| Crystal | Space group | Case | Functional | Result | experimental value |
|---|---|---|---|---|---|
| NbN | P6_3mc | - | SevenNet-l3i5 (machine-learned potential) | formation energy -0.73 eV/atom | NbN (phase not stated): formation enthalpy = -59 kcal/mol (298 K) |
| GeSi2N4 | R3m | uniaxial [0001] strain of -3% | GFN1-xTB (tight binding) | energy relative to the unstrained cell 11.08 meV/atom; uniaxial stress, positive in tension -12.61 GPa | - |